Calculations on the band of the antisymmetric C-H stretch of CH3 bonded to Si (6 modes per cell) at the reacting site after the step Si-H* + SiMe3Cl → Si-SiMe3* + HCl on dimerized Si(100) slab (2×1 reconstruction, one terminal H per dimer atom) (in-plane cell area of 1.2 nm²) with r2SCAN+rVV10 (remark: the product may have lower forms) yield a lowest harmonic frequency in the band of 3087 cm-1, a harmonic vibrational frequency of the band's highest mode of 3115 cm-1, a harmonic wavenumber for polarization perpendicular to the surface of 3091 cm-1 and a band position (harmonic, electric vector parallel to the surface) of 3104 cm-1. With r2SCAN+rVV10, we obtain for the reaction O-H* + Zr(NMe2)4 → O-Zr(NMe2)3* + HNMe2 (Zr(NMe2)4 = tetrakis(dimethylamido)zirconium) on methylated a-SiO2 slab modeling SiOCH, bearing 2.8 Si-CH3 groups and 1.4 OH groups per nm² (A = 1.45 nm² per cell) (remark: one patch of a glass that a learned potential made; the slab may have a lower form) a length of the new Zr-O bond in the product of 2.02 Å. Calculations on Cr substituting for Ni at the (110) antiphase boundary in NiAl (nickel monoaluminide) [Pm-3m, cubic] (shift vector 1/2[1-11], laterally offset from the ideal fault structure) with RPBE on r2SCAN geometries (remark: not checked against measurements) yield an E_seg at the site nearest the fault plane, negative for binding of -0.104 eV. Calculations on the bond scission of adsorbed CH2CCH that gives CH2CC* and H* on iridium (211) with optB88-vdW//rev-vdW-DF2 (remark: not checked against measurements) yield a ΔEr (each adsorbed species calculated separately) of -0.35 eV. With harmonic transition-state theory on RPBE//rev-vdW-DF2, we obtain for the reaction CH3C(CH3)C(CH3)CH3* → CH3C(CH2)C(CH3)CH3* + H* on Al-terminated RuAl(100) a log₁₀(k_−1/s⁻¹), reverse step, per site with θ = 1 for each reacting adsorbate, T = 300 °C of 0.2 and a log10 of the reactive sticking probability at 300 °C of -18.9. With rev-vdW-DF2, we obtain for AlHI adsorbed on Al-terminated γ-TiAl(110) (remark: this method missed its lab check; some starts fell apart, so it may be short-lived) a formation energy relative to Al(s) and HI(g) of -2.03 eV. With r2SCAN+rVV10, we obtain for a substrate-free HfO2 film 6 cation layers thick, cut parallel to the (100) plane of the monoclinic P21/c crystal (double-sided HF adsorption, 2 per side per 27 Å² cell) (remark: not checked against measurements) a mean bond distance for surface fluorine with 1 nearest-neighbour cation of 1.93 Å, a ⟨q_Bader⟩ for surface F coordinated by 1 cation of -0.71 e, an average bond length d_avg of surface O coordinated to 4 metal atoms of 2.17 Å, a mean net Bader charge of surface O coordinated to 4 metal atoms of -1.34 e, an avg. M–OH bond length (surface OH, bound to 2 cations) of 2.12 Å and a mean net Bader charge of OH bridging 2 cations at the surface of -0.64 e. Calculations on the gas-phase dissociative electron attachment e⁻ + InCpMe → InMe⁻ + Cp with r2SCAN-D4//ωB97X-D3(BJ) (remark: not checked against measurements) yield a reaction threshold energy from thermochemistry at 0 K of 0.98 eV. With PBEsol + Boltzmann transport with a constant mean free path, we obtain for YPtGe [Pnma] (r2SCAN structure, axes b < a < c) (remark: the same calculation in r2SCAN missed its lab check; a component's sign depends on the scattering that is assumed; so anisotropic that a polycrystal's value can lie far from the mean) a low-field Hall coefficient R0 for H ∥ a at T = 295 K of 4.34 ×10⁻¹⁰ m³/C, an ordinary low-field Hall coefficient RH for B ∥ b at 295 K (negative for electrons) of -0.876 ×10⁻¹⁰ m³/C, a low-field ordinary Hall coefficient RH at 295 K for B ∥ c of 2.43 ×10⁻¹⁰ m³/C and an orientationally averaged weak-field ordinary Hall coefficient at 295 K of 1.97 ×10⁻¹⁰ m³/C. With r2SCAN meta-GGA, we obtain for H interstitial in amorphous Sn-Zn-O (Sn:Zn = 1:2) (charge -1 (hydroxyl), O–Zn bond lengths 2.11 and 2.12 Å, O–Sn 2.25 Å, H to next O 2.2 Å) (remark: a learned potential made the glass; this method's wavenumbers just missed their lab check) a harmonic ν(O-H) of 3686 cm-1, a bond length d(O-H) of 0.968 Å and a Bader charge on H of 0.55 e. Calculations on the reaction Si-H + H2O → Si-OH + H2 of one molecule with one Si-H bond in Si-rich a-SiN:H with 13 at.% H (Si52N56H16 model) (at one 1.49 Å bond picked for a low transition state, with the attacked Si bonded to 1 H, 2 N and 1 Si, and the leaving H to 1 Si, at the transition state) with r2SCAN+rVV10 (remark: the glass is a bond-switching model) yield a net atomic charge on the attacked Si (Bader) of 2.52 e, a QTAIM charge of the leaving H atom of -0.57 e, a partial charge (Bader) on the molecule's O of -1.33 e and a Bader effective charge of the H atom that undergoes transfer of 0.49 e. With rev-vdW-DF2, we obtain for the reaction CH3C(CH)CHC(CH)CH3* → CH3C(C)CHC(CH)CH3* + H* on Ru(10-15) a TS C···H distance (bond cleavage) of 1.44 Å, a magnitude of the imaginary vibrational wavenumber at the saddle point, slab kept rigid of 545 cm-1, a Bader charge on the adsorbate in the transition state (net) of -0.95 e and a zero-point energy correction to the forward activation energy of -0.16 eV. With r2SCAN meta-GGA, we obtain for Ta (tantalum metal) [Im-3m, cubic] (under uniaxial strain perpendicular to (110), in-plane lattice parameters fixed) (remark: past the first instability in r2SCAN) a stiffness of the softest long-wavelength acoustic mode at a tensile strain of 9% of 23.9 GPa, a stiffness of the softest long-wavelength acoustic mode at a tensile strain of 12% of 6.4 GPa, a stiffness of the softest long-wavelength acoustic mode at a tensile strain of 18% of 2.5 GPa and a stiffness of the softest long-wavelength acoustic mode at a tensile strain of 27% of -1.5 GPa. With RPBE, we obtain for pseudomorphic Os/Rh(100) (remark: the same calculation in r2SCAN+rVV10 missed its lab check on wetting) an energy per atom to add ML 1, referenced to strain-free bulk metal (negative if wetting) of 0.80 eV, a ΔE per atom for adding monolayer 2 from unstrained bulk metal of 0.01 eV, a ΔE per atom for adding monolayer 3 from unstrained bulk metal of 0.19 eV, an areal energy cost of depositing the first monolayer from the bulk metal (negative if favorable) of 1.73 J/m^2, an adsorption energy per atom of the first monolayer, free-atom reference (positive = exothermic) of 6.79 eV and a burial energy per atom of the first monolayer, below the substrate's top layer of -0.83 eV. Calculations on pyridine adsorbed on AlN(0001), with NH2 on three in four of the top Al atoms and NH3 on the rest (adsorbed without dissociation, 1.00/nm²) with HSE06-D3//r2SCAN+rVV10 (remark: not checked against measurements; the slab has an unscreened polarization field) yield a binding energy to the surface (negative if bound) of -0.52 eV. With HSE06-D3(BJ)//r2SCAN+rVV10, we obtain for the etch step (*N)SiF3 + COF2(g) → *N(COF) + SiF4(g) (COF2 breaking the last Si-N back bond; once the site has reacted with 2 HF) on amorphous Si3N4 surface with 4.3 F/nm² and 4.3 NH/nm² (reacting Si initially has nearest neighbors F at 1.57, 1.58 and 1.58 Å and N at 1.67 Å and loses its bond to the one at 1.67 Å, 1.16 nm² cell) (remark: its edge-sharing tetrahedra may be unusually reactive; one patch of a glass that a learned potential made; one site of one small amorphous model; the surface is metastable, as it has a lower form) a computed post-step slab gap (thin slab, incl. surface states, free of gaseous products) of 5.09 eV, a vacuum-referenced energy of the slab's highest occupied state after reaction and desorption of any volatile product of -7.38 eV and a lowest unoccupied orbital energy ε_LUMO of the slab relative to E_vac (post-step, any volatile product removed) of -2.29 eV. Calculations on substitutional Mn on the Ga site in zinc-blende gallium(III) phosphide [F-43m, cubic] (ground-state configuration in each charge state) with HSE06 hybrid DFT (remark: not checked against measurements) yield a relaxation volume at charge -1, Fermi level at the top of the valence band of 4.1 Å³, a ΔV_rel (q = -1, EF = EC) of 7.3 Å³, a dE_f/dε_∥ ((001) biaxial strain, tension positive, charge state -1, EF = E_VBM) of -26 meV/% and a rate of change of formation energy with axial tensile strain, stress applied along [110] only, charge -1, electron chemical potential at the valence band maximum of -13 meV/%. With PBE0-D3(BJ)//ωB97X-D3(BJ), we obtain for the gas-phase dissociative ionization e⁻ + Ti(NMe2)2(OH)2 → Ti(NMe2)(OH)2⁺ + NMe2 + 2 e⁻ (remark: not checked against measurements) a reaction threshold energy from thermochemistry at 0 K of 9.49 eV. With PW6B95-D3(BJ)//ωB97X-D3(BJ), we obtain for the product complex of the gas-phase abstraction Rh(acac)3 + OH → Rh(CH3C(O)CHC(CH2)O)(acac)2 + H2O (doublet; acac: acetylacetonate) (remark: not checked against measurements) a 298 K enthalpy referenced to the isolated reactants of -125.5 kJ/mol. Calculations on the reaction P-O + HF → P-F + H-O of one molecule with one P-O bond in phosphosilicate glass with one P to eight Si (modelled as Si32P4O74) (lowest found in a search over such bonds) with r2SCAN on r2SCAN+rVV10 geometries (remark: the same calculation in r2SCAN+rVV10 missed its lab check on reaction energies; the glass is a bond-switching model) yield a ΔEr with respect to the isolated gas molecule and the empty glass host (exothermic if < 0) of -0.58 eV. Calculations on the reaction Cu(CF3C(O)CC(CF3)O)(vtms)* → Cu(vtms)* + CF3C(O)CC(CF3)O* on Cu(111) (vtms: vinyltrimethylsilane, SiC5H12) with harmonic transition-state theory on r2SCAN+rVV10//rev-vdW-DF2 (remark: the same calculation in rev-vdW-DF2 missed its lab check on barriers; no saddle was found on the path) yield a base-10 logarithm of the forward reaction rate constant in s⁻¹ at 200 °C of 11.0, a base-10 logarithm of the forward reaction rate constant in s⁻¹ at 300 °C of 11.5 and a base-10 logarithm of the forward reaction rate constant in s⁻¹ at 400 °C of 11.9. With ωB97M-V//ωB97X-D3(BJ), we obtain for the unimolecular decomposition TaOI2⁻ → I⁻ + TaOI in vacuum (remark: not checked against measurements; a ground state's spin is unsure) an energy change on dissociation at 0 K of 2.85 eV. With B2GP-PLYP-D3(BJ)//ωB97X-D3(BJ), we obtain for gaseous NI2⁺ (triplet, cation of: nitrogen diiodide) (remark: the singlet is spin-contaminated, so the true gap may differ much; a ground state's spin is unsure) a relative electronic energy of the singlet (triplet = 0) of 0.04 eV. With HSE06 hybrid DFT, we obtain for Ce on Ti's site in anatase TiO2 [I41/amd] (with the pure elements as reservoirs) (remark: a hybrid suits this metal reservoir poorly; not checked against measurements) a formation energy with the Fermi level at midgap of 0.18 eV, an equilibrium charge state for a mid-gap Fermi level of 0.00 e, a defect formation energy ΔHD,q (q = +4, EF = EV) of -3.03 eV, a defect formation energy ΔHD,q (q = +3, EF = EV) of -2.77 eV, a defect formation energy ΔHD,q (q = +2, EF = EV) of -1.97 eV and a defect formation energy ΔHD,q (q = 0, EF = EV) of 0.18 eV. With rev-vdW-DF2//r2SCAN+rVV10, we obtain for the ligand transfer F* + Si(CH3)4 → CH3* + SiF(CH3)3, which hands CH3 to a top Hf atom (originally bonded to 6 F) on (100) HfF4 surface (surface area of 1.52 nm² per cell) (remark: not checked against measurements) a binding energy of the reactant on the surface before reaction (negative if bound) of -0.39 eV, a ΔEr from isolated reactants to desorbed products of 0.71 eV, a ΔE_rxn (separated reactants → adsorbed products, before desorption) of -0.06 eV and an energy to desorb the gaseous product of 0.77 eV. With transition-state theory on HSE06-D3(BJ)//r2SCAN+rVV10, we obtain for the reaction [C6H13S]* + MoCl5 → Cl* + [C6H13S]MoCl4 at a full inhibitor layer of hexanethiol (bound by HexSH + OH* → C6H13S* + H2O; 4.5 per nm²) on amorphous Al2O3 with 7.2 OH per nm² (1.11 nm² cell, gas at 10 Pa) (remark: not checked against measurements; from a constrained structure, not a true saddle; its electronic state is in doubt; one patch of a glass that a learned potential made; the separated products may be too high; the slab has a lower form; the top may be a constrained point on the way into the layer; with estimated vibrations) a base-10 logarithm of the per-site net rate in s⁻¹ at 250 °C, assuming no competing reactions of -5.3, a base-10 logarithm of the per-site net rate in s⁻¹ at 400 °C, assuming no competing reactions of -4.6 and a base-10 logarithm of the per-site net rate in s⁻¹ at 550 °C, assuming no competing reactions of -4.2. With rev-vdW-DF2, we obtain for Al(C2H5)3* → Al(C2H5)2* + C2H5* on the Al/Sc-terminated Al3Sc(111) surface with 16.4 preadsorbed Al atoms/nm² (in-plane cell area 1.16 nm²) (remark: this method missed its lab check on clean surfaces' barriers) a saddle-point energy with respect to the gaseous reactant of -1.20 eV and a difference in gas-referenced transition-state energy between the covered and clean surfaces (covered − clean) of 0.05 eV. With transition-state theory on r2SCAN+rVV10, we obtain for the reaction C6H17N2Si* + H2 → SiMe2(NMe2)2 + H* at a full inhibitor layer of bis(dimethylamino)dimethylsilane (bound by SiMe2(NMe2)2 → SiC6H17N2* + ½ H2; 0.7 per nm²) on bare Co(0001) surface (surface cell area 1.47 nm², p = 10 Pa) (remark: this method missed its lab check on layers' densities and losses; a higher saddle may lie on the way) a log10 of the rate constant of the reverse reaction in s⁻¹ at 250 °C of 4.2 and a log10 of the reaction probability per surface collision at 250 °C of -3.0. With rev-vdW-DF2 on r2SCAN+rVV10 geometries, we obtain for the reaction Zr-O + H2 → Zr-H + H-O of one molecule with one Zr-O bond in amorphous ZrO2 (at one 2.16 Å bond picked for a low product, with the attacked Zr bonded to 6 O, and the leaving O to 3 Zr at angles of 101° and 102° to the bond) (remark: not checked against measurements; a learned potential made the glass; other bonds change too; the search is unsure in glasses with a metal; includes a lasting rearrangement of the glass) a pre-reaction complex (PRC) formation energy from the free gas molecule and the empty glass host of 1.11 eV. Calculations on gaseous TeH(NHMe) (name: hydrido(methylamido)tellurium) with binary-encounter-Bethe (BEB) theory on Hartree-Fock orbitals with an ωB97M-V threshold (remark: not checked against measurements) yield a total electron-impact ionization cross section Q_ion(10 eV) of 0.480 Å², a total electron-impact ionization cross section Q_ion(12 eV) of 1.27 Å², a total electron-impact ionization cross section Q_ion(15 eV) of 2.70 Å², a total electron-impact ionization cross section Q_ion(20 eV) of 5.05 Å², a total electron-impact ionization cross section Q_ion(30 eV) of 8.16 Å² and a total electron-impact ionization cross section Q_ion(50 eV) of 10.3 Å². Calculations on the ligand detachment step on Al3Ta(110) with Al termination (Ta(CH3C(CH2)CH3)I4* → TaI4* + CH3C(CH2)CH3*) with rev-vdW-DF2 (remark: close to its periodic image, so may depend on the cell's size) yield a TS Ta···C distance (bond cleavage) of 3.38 Å, a magnitude of the imaginary vibrational wavenumber at the saddle point, slab kept rigid of 22 cm-1, a Bader charge on the adsorbate in the transition state (net) of -2.66 e and a zero-point energy correction to the forward activation energy of 0.01 eV. With RPBE on rescaled r2SCAN geometries, we obtain for an isolated 0.64 nm thick (110) slab of IrAl [Pm-3m, cubic] (3 atomic layers thick, top surface covered by an ordered fluorine overlayer at 7.9 atoms nm⁻², T = 300 K, current ∥ [001]) (remark: not checked against measurements) a width-normalized ballistic conductance of 6.97 G₀/nm, a ballistic conductance per unit cross-sectional area of 0.840 ×10¹⁵ S/m², a conductance per unit cross section relative to bulk in the ballistic limit of 2.43, a ratio of electrical conductivity to that of the bulk for a common constant relaxation time of 2.06 and a ballistic conductance relative to the clean film along the same crystal direction of 0.806.